We ran binary-encounter-Bethe (BEB) theory on G0W0 levels//ωB97X-D3(BJ) on gaseous Mn(NH2)(CO)3 (name: amidotricarbonylmanganese) (remark: not checked against measurements) and found that its peak total electron-impact ionization cross section is 16.0 Å² and its electron energy at the peak of the ionization cross section is 93 eV.
We ran binary-encounter-Bethe (BEB) theory on G0W0 levels//ωB97X-D3(BJ) on gaseous SiF2(OSiH3) (name: difluoro(siloxo)silicon) (remark: this method missed its lab check) and found that its peak total electron-impact ionization cross section is 10.0 Å².
When gaseous NbF (name: niobium monofluoride) is calculated with binary-encounter-Bethe (BEB) theory on G0W0 levels//ωB97X-D3(BJ) (remark: not checked against measurements), the peak total electron-impact ionization cross section is 7.76 Å² and the electron energy at the peak of the ionization cross section is 68 eV.
We ran binary-encounter-Bethe (BEB) theory on G0W0 levels//ωB97X-D3(BJ) on gaseous PbCl2 (name: lead dichloride) (remark: this method missed its lab check; too low, as an outer core shell is left out) and found that its peak total electron-impact ionization cross section is 11.6 Å².
We ran binary-encounter-Bethe (BEB) theory on G0W0 levels//ωB97X-D3(BJ) on gaseous TiCl3(SMe) (name: trichloro(methanethiolato)titanium) (remark: not checked against measurements) and found that its peak total electron-impact ionization cross section is 20.4 Å² and its electron energy at the peak of the ionization cross section is 69 eV.
When gaseous SiHCl2 (name: dichlorosilyl radical) is calculated with binary-encounter-Bethe (BEB) theory on G0W0 levels//ωB97X-D3(BJ) (remark: this method missed its lab check), the peak total electron-impact ionization cross section is 10.4 Å².
When gaseous ZnH(SMe) (name: hydrido(methanethiolato)zinc) is calculated with binary-encounter-Bethe (BEB) theory on Hartree-Fock orbitals with an ωB97M-V threshold (remark: this method missed its lab check), the peak total electron-impact ionization cross section is 9.97 Å².
When gaseous GeO(OH) (name: hydroxooxogermanium) is calculated with binary-encounter-Bethe (BEB) theory on G0W0 levels//ωB97X-D3(BJ) (remark: this method missed its lab check), the peak total electron-impact ionization cross section is 6.80 Å².
We ran binary-encounter-Bethe (BEB) theory on Hartree-Fock orbitals with an ωB97M-V threshold on gaseous SnCl3(NiPr2) (name: trichloro(diisopropylamido)tin) (remark: this method missed its lab check) and found that its peak total electron-impact ionization cross section is 29.2 Å².
We ran binary-encounter-Bethe (BEB) theory on G0W0 levels//ωB97X-D3(BJ) on gaseous C4H2 (name: butadiyne) (remark: this method missed its lab check) and found that its peak total electron-impact ionization cross section is 8.30 Å².
When gaseous Mo(PhEt)(CO)2 (name: dicarbonyl(ethylbenzene)molybdenum) is calculated with binary-encounter-Bethe (BEB) theory on G0W0 levels//ωB97X-D3(BJ) (remark: not checked against measurements), the peak total electron-impact ionization cross section is 33.5 Å² and the electron energy at the peak of the ionization cross section is 74 eV.
When gaseous Mo(PH3) (name: (phosphine)molybdenum) is calculated with binary-encounter-Bethe (BEB) theory on G0W0 levels//ωB97X-D3(BJ) (remark: not checked against measurements; a species has a lower, rearranged form), the peak total electron-impact ionization cross section is 13.3 Å² and the electron energy at the peak of the ionization cross section is 54 eV.